First-principles data

Co6GaV (space group P4/mmm) by r2SCAN => V 3d orbital occupancy per atom 3.9, normalized first moment of the occupied V 3d projected density of states about E_F -2.90 eV, Co 3d orbital occupancy per atom 7.8, normalized first moment of the occupied Co 3d projected density of states about E_F -2.78 eV, Ga 4s orbital occupancy per atom 1.3, normalized first moment of the occupied Ga 4s projected density of states about E_F -7.92 eV
Al9CuSc2 (space group P4/mmm) by r2SCAN => Sc 3d orbital occupancy per atom 2.2, normalized first moment of the occupied Sc 3d projected density of states about E_F -2.16 eV, Cu 3d orbital occupancy per atom 9.7, normalized first moment of the occupied Cu 3d projected density of states about E_F -4.04 eV, Al 3p orbital occupancy per atom 2.2, normalized first moment of the occupied Al 3p projected density of states about E_F -4.06 eV
Na5InBr6 (space group C2/m) by r²SCAN+rVV10 => In 5s orbital occupancy per atom 1.9, occupied In 5s band centre relative to the VBM -2.32 eV, In 5p orbital occupancy per atom 0.9, Br 4p orbital occupancy per atom 5.7, occupied Br 4p band centre relative to the VBM -2.59 eV
Ag2GeK2Se4 (space group Fddd) by r²SCAN+rVV10 => Ge 4p orbital occupancy per atom 2.3, Se 4p orbital occupancy per atom 4.8, occupied Se 4p band centre relative to the VBM -2.14 eV
BaO8P2Th (space group C2/c) by r2SCAN => Ba 5p orbital occupancy per atom 6.0, occupied Ba 5p band centre relative to the VBM -10.16 eV, Th 6d orbital occupancy per atom 1.3, occupied Th 6d band centre relative to the VBM -3.53 eV, Th 5f orbital occupancy per atom 0.6, occupied Th 5f band centre relative to the VBM -2.08 eV
AuPt5Zn4 (space group P4/mmm) by r2SCAN => Pt 5d orbital occupancy per atom 9.3, normalized first moment of the occupied Pt 5d projected density of states about E_F -3.18 eV, Au 5d orbital occupancy per atom 9.7, normalized first moment of the occupied Au 5d projected density of states about E_F -4.12 eV, Zn 3d orbital occupancy per atom 10, normalized first moment of the occupied Zn 3d projected density of states about E_F -7.33 eV
CoS (space group P6_3/m) by r2SCAN => Co 3d orbital occupancy per atom 7.7, normalized first moment of the occupied Co 3d projected density of states about E_F -2.44 eV, S 3p orbital occupancy per atom 4.6, normalized first moment of the occupied S 3p projected density of states about E_F -4.68 eV
Bi2La3S (space group P-3m1) by r²SCAN+rVV10 => La 5d orbital occupancy per atom 2.0, La 4f orbital occupancy per atom 0.2, normalized first moment of the occupied La 4f projected density of states about E_F -1.77 eV, Bi 6s orbital occupancy per atom 1.6, normalized first moment of the occupied Bi 6s projected density of states about E_F -10.58 eV, Bi 6p orbital occupancy per atom 3.7